Computed values

Compound  System  Method  Remark  Core-level W 4f7/2 binding energy (from the Fermi level, calibrated to one measured line) [eV]  Core-level W 4f7/2 binding-energy shift (relative to the substrate's own line) [eV]
bare W(110) surface  surface W atom (bonded to H and 10 W, and to C of the adsorbate; level with the adsorbate-free surface's top heavy atom; one of 2 alike) beside intact adsorbed (2,4-dimethylpentadienyl)(ethylcyclopentadienyl)ruthenium, surface concentration Γ = 0.88 nm⁻²  PBEsol ΔSCF on r2SCAN+rVV10 geometries  its lab check passed, but had no case like this; partly dissociated, with a bond stretched by over 18%  31.29  -0.10